{"formula": "KAgCaF6", "sg": "R-3, #148", "xc": "r²SCAN", "calculated density [g cm⁻³]": 3.23, "energy relative to competing phases [meV atom⁻¹]": 114, "cohesive energy [eV atom⁻¹]": 3.82}
{"formula": "BaAu2P4", "sg": "Fddd, #70", "xc": "r²SCAN", "calculated density [g cm⁻³]": 6.67, "cohesive energy [eV atom⁻¹]": 3.79}
{"formula": "AuVO4", "sg": "C2/c", "xc": "GGA-PBE", "calculated density [g cm⁻³]": 4.85, "energy relative to competing phases [meV atom⁻¹]": -14, "cohesive energy [eV atom⁻¹]": 4.88}
{"formula": "LiBeN", "sg": "P2_13, #198", "xc": "r²SCAN", "calculated density [g cm⁻³]": 2.16, "energy relative to competing phases [meV atom⁻¹]": 46, "cohesive energy [eV atom⁻¹]": 4.34}
{"formula": "LuCu5S4", "sg": "P-1, #2", "case": "treated as non-magnetic", "xc": "GGA-PBE", "calculated density [g cm⁻³]": 6.09, "cohesive energy [eV atom⁻¹]": 3.99, "observed": "LuCu5S4 (hexagonal Cu5RTe4 type): density = 5.77 g/cm³ (direct density measurement)"}
{"formula": "K2PtP4", "sg": "C2/m, #12", "xc": "r²SCAN", "calculated density [g cm⁻³]": 3.99, "cohesive energy [eV atom⁻¹]": 3.51, "total density of states (TDOS) at EF [per eV per atom]": 0.05}
{"formula": "Cs2NaYH6", "sg": "Fm-3m, #225", "xc": "GGA-PBE", "calculated density [g cm⁻³]": 3.16, "cohesive energy [eV atom⁻¹]": 2.30}
{"formula": "TlAl3Te5", "sg": "P21", "xc": "r2SCAN+rVV10", "calculated density [g cm⁻³]": 5.11, "cohesive energy [eV atom⁻¹]": 3.39}
{"formula": "TlFe2OCl5", "sg": "P4/mbm", "xc": "r2SCAN+U+rVV10", "calculated density [g cm⁻³]": 4.21, "energy relative to competing phases [meV atom⁻¹]": 114}
{"formula": "YAu8", "sg": "I4/mmm, #139", "xc": "r²SCAN", "calculated density [g cm⁻³]": 16.55, "cohesive energy [eV atom⁻¹]": 3.79, "total density of states (TDOS) at EF [per eV per atom]": 0.32}
{"formula": "RaBa2Br6", "sg": "I4/mmm", "xc": "r2SCAN+rVV10", "calculated density [g cm⁻³]": 4.71, "energy relative to competing phases [meV atom⁻¹]": 24, "cohesive energy [eV atom⁻¹]": 4.19}
{"formula": "ScVO4", "sg": "Cmcm", "xc": "r²SCAN", "calculated density [g cm⁻³]": 3.40, "energy relative to competing phases [meV atom⁻¹]": 13, "cohesive energy [eV atom⁻¹]": 6.47, "observed": "ScVO4 (I41/amd): density = 3600 kg/m³"}